Simulation summary

| Crystal | Symmetry | Case | Functional | Remark | Average phonon-defect scattering rate at 2 THz [ns⁻¹] | Average phonon-defect scattering rate at 3 THz [ns⁻¹] | Average phonon-defect scattering rate at 4 THz [ns⁻¹] | Average phonon-defect scattering rate at 6 THz [ns⁻¹] | Average phonon-defect scattering rate at 8 THz [ns⁻¹] | Average phonon-defect scattering rate at 12 THz [ns⁻¹] |
|---|---|---|---|---|---|---|---|---|---|---|
| 4H-SiC | P63mc | manganese incorporated on the silicon sublattice (Mn_Si), 4H, Si(k) site, charge state +1, 2 unpaired electrons, free-carrier scattering neglected, defect concentration 1 × 10²⁰ cm⁻³ | PBEsol (partly with r2SCAN force constants) + T-matrix and Boltzmann transport | the same calculation in r2SCAN missed its lab check on dopants that give free carriers; the defect's scattering is probably a little low; leaves out scattering by the defect's spin or reorientation; from a small supercell, whose images affect the defect strongly | 0.20 | 1.2 | 5.1 | 170 | 98 | 75 |